First-principles data

With r2SCAN, we obtain for FeCoB (space group Fmmm) an enthalpy of formation of -0.21 eV per atom.

With r2SCAN, we obtain for Fe₂AlSi (space group Fm3̄m, #225) an enthalpy of formation of -0.25 eV per atom.

Calculations on Na₄HgP₂ (space group R3̄m, #166) with HSE06+D3 yield an enthalpy of formation of -0.42 eV per atom.

With r2SCAN, we obtain for AlAsO4 (space group Cmmm) an enthalpy of formation of -2.16 eV per atom. In the lab, AlAsO4 (P3121) shows a formation enthalpy of -1431.1 kJ/mol (298.15 K).

With HSE06, we obtain for ordered Sr₂AlTa₀.₅Nb₀.₅O₆ (space group P4/mmm, #123) an enthalpy of formation of -3.14 eV per atom.

Calculations on SnBi₄Sb₄Se (space group I4, #79) with r2SCAN+rVV10 yield an enthalpy of formation of -0.07 eV per atom.

Calculations on Pd₃B (space group Pnma, #62) with r2SCAN yield an enthalpy of formation of -0.27 eV per atom.

With r2SCAN, we obtain for BeIn₂S₄ (space group Pnma, #62) an enthalpy of formation of -0.88 eV per atom.

With HSE06, we obtain for KCaVO4 (space group Pna21) an enthalpy of formation of -2.66 eV per atom.

With r2SCAN, we obtain for Na₃N (space group Pnma, #62) an enthalpy of formation of 0.22 eV per atom.

Calculations on Bi₂TeS₂ (space group R3m, #160) with r2SCAN yield an enthalpy of formation of -0.36 eV per atom.

Calculations on Sc₄Ru₃In (space group P4/mmm, #123) with r2SCAN yield an enthalpy of formation of -0.63 eV per atom.